Task: estimate the r2SCAN+rVV10 result for RuO4 adsorbed on aminated monoclinic HfO2(001), with 3.8 bridging NH2 and 3.8 bridging OH per nm² (1.06 nm² cell) (remark: includes a rearrangement of the surface; the slab has a lower form).
Answer: shortest distance from the molecule's O to the surface's Hf 2.22 Å, shortest distance from the molecule's Ru to the surface's N 2.15 Å, shortest distance from the molecule's O to the surface's H 2.21 Å, elongation of the molecule's most stretched Ru-O bond on adsorption 10 % and net Bader charge of the adsorbed molecule -0.54 e